Simulation summary

With r²SCAN+rVV10 on r²SCAN geometries, we obtain for decohesion at a (0001) layer of cobalt atoms substituting for ruthenium in hexagonal Ru in P6₃/mmc (Co coverage 5.26 atoms nm⁻² or 1 per 3 primitive 1×1 cells, no net cell charge, cleavage through a 2.13 Å interlayer gap) (remark: not checked against measurements) a relaxed work of separation W_sep (both surfaces combined) of 6.14 J/m2.